Calculated properties

| formula | symmetry | system | theory | remark | γ_surf [J/m2] |
|---|---|---|---|---|---|
| ordered InP0.5As0.5 | R3m | (11-20) surface plane, 6.4 Å thick layer | PBE+D4 | doubtful: it includes the strain energy of another functional's geometry | 0.7 |
| Al1 Sb1 | F-43m | (110) surface plane, 13.1 Å thick layer | r2SCAN+rVV10 | doubtful: it includes the strain energy of another functional's geometry | 0.8 |
| N2 Ta1 W1 | P3m1 | (11-20) surface plane, 7.6 Å thick layer | PET-OMAD-S (machine-learned potential) | - | 1.5 |
| La1 O3 Y1 | P3m1 | (11-20) surface plane, 7.6 Å thick layer | PBE | - | 1.0 |